Computed values

Calculations on MgGa2S2Se2 [P1] with TASK yield a conduction-band effective mass of 0.38 m_0. Calculations on the (10$\bar{1}$0) surface plane of Ti$_{3}$Cu$_{4}$Si$_{2}$ [#189] (15.7 Å thick film) with AM05 yield a workfunction of 3.34 eV. With SG4, we obtain for Ba$_{2}$In$_{6}$Sn [#164] (remark: doubtful: it includes the strain energy of another functional's geometry) a formation energy of -0.39 eV per atom. Calculations on the (11$\bar{2}$0) surface plane of CoPd$_{3}$Ni$_{3}$ [#160] (5.2 Å thick film) with PBEsol yield an average distance from each atom to its closest neighbor of 2.411 angstrom, a height difference between the highest and lowest nuclei in the film of 4.139 angstrom and a shortest interatomic contact of 2.268 angstrom. With PBEsol, we obtain for a sheet of HfSTe [P2/m] (2 layers) a workfunction of 5.05 eV. With MACE-MPA-0 (machine-learned potential), we obtain for Li3Ba3SbBi2 [P-62m] a G$_{Hill}$ of 15.96 GPa, a Young's modulus (Voigt–Reuss–Hill average) of 39.53 GPa, a c$_{11}$ of 39.35 GPa, a c$_{12}$ of 16.73 GPa, a c$_{13}$ of 15.97 GPa and a c$_{33}$ of 51.82 GPa. Calculations on a neutral missing Zn atom in MgZnS$_{2}$ [#115] ((001)-oriented, in-plane biaxial strain of +1.5%, supercell size 32 atoms) with LDA (remark: doubtful: the moment doesn't fit the electron count, so bands are partly filled on this k-mesh) yield a total spin moment per cell of 0.948 Bohr magnetons and a largest single-site spin moment (m$_{max}$) of 0.182 Bohr magnetons. Calculations on the (11$\bar{2}$0) surface plane of Sc$_{2}$SnN [#166] (9.8 Å thick film) with r2SCAN+D3(BJ) yield a surface energy of 1.76 J m-2. With mBEEF, we obtain for chalcopyrite GaAlAs2 [I-42d] a calculated smallest valence-to-conduction band gap at the same k-point of 1.754 eV. With HSE06, we obtain for Ca$_{4}$PbGeO$_{8}$ [#65] a crystal density of 5.092 g/cc, an average distance from each atom to its closest neighbor of 2.012 angstrom, a unit cell dimension a of 5.609 angstrom, a unit cell dimension b of 11.86 angstrom, a c lattice constant of 5.569 angstrom and an average nearest-neighbor distance around Ge (CN = 6) of 1.878 angstrom. With r²SCAN, we obtain for the (110) surface of Mn4FePtNi4 [P4/m] (9.4 Å film) a surface energy of 1.94 J m-2. With PBEsol, we obtain for a Ru-for-Cu substitution in rhombohedral beta-CuCNS (1 in every 8 substituted) a total spin moment per cell of 3 Bohr magnetons and a largest single-site spin moment (m$_{max}$) of 1.360 Bohr magnetons.